Relaxed structures from a DFT study of Cd on Co's site in Co (Fm-3m)

They can include metastable forms and reference structures, such as a clean host or a free molecule. Learned potentials proposed many of the starting structures, and made any amorphous part.

A periodic cell (CdCo107, net moment 180.6 μB), relaxed in RPBE:
108
Lattice="0 -10.6665 0 -10.6665 0 0 0 0 -10.6665" pbc="T T T"
Co -5.333 -8.889 -10.661
Co 0 -3.555 -10.661
Co -5.333 -10.661 -8.889
Co -7.13 -8.889 -8.889
Co -3.536 -8.889 -8.889
Cd 0 -8.889 -8.889
Co -5.333 -7.116 -8.889
Co -8.808 -7.03 -8.889
Co -1.858 -7.03 -8.889
Co 0 -5.352 -8.889
Co -7.098 -5.32 -8.889
Co -3.569 -5.32 -8.889
Co -8.894 -3.555 -8.889
Co -5.333 -3.555 -8.889
Co -1.773 -3.555 -8.889
Co -7.098 -1.791 -8.889
Co -3.569 -1.791 -8.889
Co 0 -1.759 -8.889
Co -8.808 -0.081 -8.889
Co -1.858 -0.081 -8.889
Co -5.333 -8.889 -7.116
Co -7.098 -7.1 -7.1
Co -3.569 -7.1 -7.1
Co -8.878 -5.32 -7.1
Co -5.333 -5.326 -7.107
Co -1.789 -5.32 -7.1
Co -7.104 -3.555 -7.107
Co -3.562 -3.555 -7.107
Co 0 -3.555 -7.116
Co -8.878 -1.791 -7.1
Co -5.333 -1.785 -7.107
Co -1.789 -1.791 -7.1
Co -7.098 -0.011 -7.1
Co -3.569 -0.011 -7.1
Co -8.808 -8.889 -7.03
Co -1.858 -8.889 -7.03
Co 0 -7.03 -7.03
Co 0 -0.081 -7.03
Co 0 -8.889 -5.352
Co -7.098 -8.889 -5.32
Co -3.569 -8.889 -5.32
Co -8.878 -7.1 -5.32
Co -5.333 -7.107 -5.326
Co -1.789 -7.1 -5.32
Co -7.106 -5.328 -5.328
Co -3.561 -5.328 -5.328
Co 0 -5.32 -5.32
Co -8.885 -3.555 -5.326
Co -5.333 -3.555 -5.333
Co -1.782 -3.555 -5.326
Co -7.106 -1.783 -5.328
Co -3.561 -1.783 -5.328
Co 0 -1.791 -5.32
Co -8.878 -0.011 -5.32
Co -5.333 -0.004 -5.326
Co -1.789 -0.011 -5.32
Co 0 -10.661 -3.555
Co -8.894 -8.889 -3.555
Co -5.333 -8.889 -3.555
Co -1.773 -8.889 -3.555
Co -7.104 -7.107 -3.555
Co -3.562 -7.107 -3.555
Co 0 -7.116 -3.555
Co -8.885 -5.326 -3.555
Co -5.333 -5.333 -3.555
Co -1.782 -5.326 -3.555
Co -7.111 -3.555 -3.555
Co -3.556 -3.555 -3.555
Co 0 -3.555 -3.555
Co -8.885 -1.785 -3.555
Co -5.333 -1.778 -3.555
Co -1.782 -1.785 -3.555
Co -7.104 -0.004 -3.555
Co -3.562 -0.004 -3.555
Co -7.098 -8.889 -1.791
Co -3.569 -8.889 -1.791
Co 0 -8.889 -1.759
Co -8.878 -7.1 -1.791
Co -5.333 -7.107 -1.785
Co -1.789 -7.1 -1.791
Co -7.106 -5.328 -1.783
Co -3.561 -5.328 -1.783
Co 0 -5.32 -1.791
Co -8.885 -3.555 -1.785
Co -5.333 -3.555 -1.778
Co -1.782 -3.555 -1.785
Co -7.106 -1.783 -1.783
Co -3.561 -1.783 -1.783
Co 0 -1.791 -1.791
Co -8.878 -0.011 -1.791
Co -5.333 -0.004 -1.785
Co -1.789 -0.011 -1.791
Co -8.808 -8.889 -0.081
Co -1.858 -8.889 -0.081
Co 0 -7.03 -0.081
Co 0 -0.081 -0.081
Co -7.098 -7.1 -0.011
Co -3.569 -7.1 -0.011
Co -8.878 -5.32 -0.011
Co -5.333 -5.326 -0.004
Co -1.789 -5.32 -0.011
Co -7.104 -3.555 -0.004
Co -3.562 -3.555 -0.004
Co -8.878 -1.791 -0.011
Co -5.333 -1.785 -0.004
Co -1.789 -1.791 -0.011
Co -7.098 -0.011 -0.011
Co -3.569 -0.011 -0.011

A periodic cell (CdCo107, net moment 171.5 μB), relaxed in PBEsol:
108
Lattice="0 -10.3999 0 -10.3999 0 0 0 0 -10.3999" pbc="T T T"
Co -5.2 -8.667 -10.396
Co 0 -3.467 -10.396
Co -5.2 -10.396 -8.667
Co -6.949 -8.667 -8.667
Co -3.45 -8.667 -8.667
Cd 0 -8.667 -8.667
Co -8.592 -6.859 -8.667
Co -5.2 -6.938 -8.667
Co -1.807 -6.859 -8.667
Co -6.922 -5.188 -8.667
Co -3.478 -5.188 -8.667
Co 0 -5.216 -8.667
Co -8.671 -3.467 -8.667
Co -5.2 -3.467 -8.667
Co -1.729 -3.467 -8.667
Co -6.922 -1.745 -8.667
Co -3.478 -1.745 -8.667
Co 0 -1.717 -8.667
Co -8.592 -0.074 -8.667
Co -1.807 -0.074 -8.667
Co -8.592 -8.667 -6.859
Co -5.2 -8.667 -6.938
Co -1.807 -8.667 -6.859
Co -6.921 -6.924 -6.924
Co -3.479 -6.924 -6.924
Co 0 -6.859 -6.859
Co -8.657 -5.188 -6.924
Co -5.2 -5.194 -6.93
Co -1.743 -5.188 -6.924
Co -6.927 -3.467 -6.93
Co -3.473 -3.467 -6.93
Co 0 -3.467 -6.938
Co -8.657 -1.746 -6.924
Co -5.2 -1.739 -6.93
Co -1.743 -1.746 -6.924
Co 0 -0.074 -6.859
Co -6.921 -0.009 -6.924
Co -3.479 -0.009 -6.924
Co -6.922 -8.667 -5.188
Co -3.478 -8.667 -5.188
Co 0 -8.667 -5.216
Co -8.657 -6.924 -5.188
Co -5.2 -6.93 -5.194
Co -1.743 -6.924 -5.188
Co -6.929 -5.196 -5.196
Co -3.471 -5.196 -5.196
Co 0 -5.188 -5.188
Co -8.664 -3.467 -5.194
Co -5.2 -3.467 -5.201
Co -1.736 -3.467 -5.194
Co -6.929 -1.738 -5.196
Co -3.471 -1.738 -5.196
Co 0 -1.745 -5.188
Co -8.657 -0.009 -5.188
Co -5.2 -0.003 -5.194
Co -1.743 -0.009 -5.188
Co 0 -10.396 -3.467
Co -8.671 -8.667 -3.467
Co -5.2 -8.667 -3.467
Co -1.729 -8.667 -3.467
Co -6.927 -6.93 -3.467
Co -3.473 -6.93 -3.467
Co 0 -6.938 -3.467
Co -8.664 -5.194 -3.467
Co -5.2 -5.201 -3.467
Co -1.736 -5.194 -3.467
Co -6.934 -3.467 -3.467
Co -3.466 -3.467 -3.467
Co 0 -3.467 -3.467
Co -8.664 -1.739 -3.467
Co -5.2 -1.733 -3.467
Co -1.736 -1.739 -3.467
Co -6.927 -0.003 -3.467
Co -3.473 -0.003 -3.467
Co -6.922 -8.667 -1.745
Co -3.478 -8.667 -1.745
Co 0 -8.667 -1.717
Co -8.657 -6.924 -1.746
Co -5.2 -6.93 -1.739
Co -1.743 -6.924 -1.746
Co -6.929 -5.196 -1.738
Co -3.471 -5.196 -1.738
Co 0 -5.188 -1.745
Co -8.664 -3.467 -1.739
Co -5.2 -3.467 -1.733
Co -1.736 -3.467 -1.739
Co -6.929 -1.738 -1.738
Co -3.471 -1.738 -1.738
Co 0 -1.745 -1.745
Co -8.657 -0.009 -1.746
Co -5.2 -0.003 -1.739
Co -1.743 -0.009 -1.746
Co -8.592 -8.667 -0.074
Co -1.807 -8.667 -0.074
Co 0 -6.859 -0.074
Co 0 -0.074 -0.074
Co -6.921 -6.924 -0.009
Co -3.479 -6.924 -0.009
Co -8.657 -5.188 -0.009
Co -5.2 -5.194 -0.003
Co -1.743 -5.188 -0.009
Co -6.927 -3.467 -0.003
Co -3.473 -3.467 -0.003
Co -8.657 -1.746 -0.009
Co -5.2 -1.739 -0.003
Co -1.743 -1.746 -0.009
Co -6.921 -0.009 -0.009
Co -3.479 -0.009 -0.009
